monoclinic HfO2 (P21/c), La on Hf's site next to Nb on Hf's site, charge -1, spin 1/2, about C1 symmetry, nucleus: O with 1 Hf at 2.01 Å, 1 Nb at 2.02 Å and 1 La at 2.39 Å, 2.02 Å from the atom with the most spin / hybrid DFT (HSE06) / principal ¹⁷O hyperfine value (smallest in size): -6.91 MHz / principal ¹⁷O hyperfine value (middle in size): 7.65 MHz / principal ¹⁷O hyperfine value (largest in size): 9.00 MHz / core-polarization part of the isotropic ¹⁷O hyperfine coupling: 2.14 MHz
beta-gallia, Ca_Ga center, charge +1, spin 1, on the Ga site with 6 O at a mean 2.00 Å, about C1 symmetry, nucleus: O with 3 Ga at 1.84 to 1.98 Å, 2.73 Å from the atom with the most spin / hybrid DFT (HSE06) / principal ¹⁷O hyperfine value (smallest in size): -1.60 MHz / principal ¹⁷O hyperfine value (middle in size): -1.76 MHz / principal ¹⁷O hyperfine value (largest in size): -25.3 MHz / core-polarization part of the isotropic ¹⁷O hyperfine coupling: 6.60 MHz
anatase TiO2 (I41/amd), Al on Ti's site next to interstitial H, charge +1, spin 1/2, about Cs symmetry, nucleus: O with 1 Al at 1.92 Å and 2 Ti at 1.92 to 1.97 Å, 2.63 Å from the atom with the most spin, mean of 2 alike / hybrid DFT (HSE06) (remark: a lower, rearranged state exists) / principal ¹⁷O hyperfine value (smallest in size): -3.82 MHz / principal ¹⁷O hyperfine value (middle in size): -3.96 MHz / principal ¹⁷O hyperfine value (largest in size): -23.0 MHz / core-polarization part of the isotropic ¹⁷O hyperfine coupling: 5.18 MHz
monoclinic ZrO2 (P21/c), La on Zr's site next to Ta on Zr's site, charge +1, spin 1/2, about C1 symmetry, nucleus: O with 1 O at 2.09 Å, 1 Ta at 2.12 Å and 3 Zr at 2.22 to 2.71 Å, with the most spin / hybrid DFT (HSE06) (remark: a lower, rearranged state exists) / principal ¹⁷O hyperfine value (smallest in size): 23.3 MHz / principal ¹⁷O hyperfine value (middle in size): 24.5 MHz / principal ¹⁷O hyperfine value (largest in size): -250 MHz / core-polarization part of the isotropic ¹⁷O hyperfine coupling: 79.1 MHz
HfZrO4 (hafnium zirconate) (Pc), Y_Zr center, polar orthorhombic phase, Hf and Zr in alternate (001) planes, charge +1, spin 1, about C1 symmetry, nucleus: O with 1 Zr at 2.13 Å, 1 Hf at 2.19 Å and 1 Y at 2.38 Å, with the most spin / hybrid DFT (HSE06) (remark: a lower, rearranged state exists) / principal ¹⁷O hyperfine value (smallest in size): 36.8 MHz / principal ¹⁷O hyperfine value (middle in size): 38.0 MHz / principal ¹⁷O hyperfine value (largest in size): -142 MHz / core-polarization part of the isotropic ¹⁷O hyperfine coupling: 51.4 MHz
MgO (magnesia), (Ti_Mg–Sc_Mg) defect complex, charge 0, spin 3/2, about C2v symmetry, nucleus: O with 5 Mg at 2.09 to 2.14 Å and 1 Sc at 2.13 Å, 3.55 Å from the atom with the most spin, mean of 2 alike / hybrid DFT (HSE06) / principal ¹⁷O hyperfine value (smallest in size): -0.10 MHz / principal ¹⁷O hyperfine value (middle in size): -0.20 MHz / principal ¹⁷O hyperfine value (largest in size): -1.76 MHz / core-polarization part of the isotropic ¹⁷O hyperfine coupling: 0.13 MHz
low quartz (silicon dioxide), (S_O–B_Si) defect complex, charge +2, spin 1/2, about C1 symmetry, nucleus: O with 2 Si at 1.59 to 1.63 Å, 3.81 Å from the atom with the most spin / hybrid DFT (HSE06) / principal ¹⁷O hyperfine value (smallest in size): -2.60 MHz / principal ¹⁷O hyperfine value (middle in size): -2.68 MHz / principal ¹⁷O hyperfine value (largest in size): -4.88 MHz / core-polarization part of the isotropic ¹⁷O hyperfine coupling: 0.40 MHz
corundum (aluminium oxide), Au_Al center, charge +1, spin 1/2, about C1 symmetry, nucleus: O with 3 Al at 1.90 to 2.08 Å and 1 Au at 2.01 Å, 2.01 Å from the atom with the most spin / hybrid DFT (HSE06) / principal ¹⁷O hyperfine value (smallest in size): -7.22 MHz / principal ¹⁷O hyperfine value (middle in size): -7.38 MHz / principal ¹⁷O hyperfine value (largest in size): -25.9 MHz / core-polarization part of the isotropic ¹⁷O hyperfine coupling: 4.45 MHz